DFT results

diaboleite (H4Pb2CuO4Cl2) by PBEsol+DMFT -> largest persistent d-electron local moment in the paramagnet 0.887 μ_B, maximum equal-time d-shell moment 0.949 μ_B
Ti2NbTe6 [C2/m] by r2SCAN+D3(BJ) -> electronic DOS in a window of about ±0.2 eV centered on the Fermi energy 0.547 states/eV per atom
RbCl [R3m], Se substituting for Cl (site 2 of 2), 1 in 14 by TASK (remark: doubtful: differences from other cells or methods may come from unequal k-meshes, smearings or other settings) -> max. atomic spin moment ms 0.545 μ_B
ZnPtBa [P-6m2] by HSE06 (remark: doubtful: it includes the strain energy of another functional's geometry) -> ΔEf -0.7 eV per atom
BiNiO4(110) surface [I4_1md], 9.5-Å-thick slab by PBEsol -> surface energy per unit area 0.7 J/m^2
chalcopyrite SnZnN2(110) surface, 6.7-Å-thick slab by HSE06 -> electron affinity (EA) 4.5 eV
AgTi, slab cut parallel to the (101) plane, thickness ≈ 14 Å, Cd substituted for the outermost Ag by HSE06 -> calculated band-gap energy 0.0 eV
Pd2Pt3Fe4(100) surface [C2/m], 8.0-Å-thick slab by HSE06 -> electron work function 4.4 eV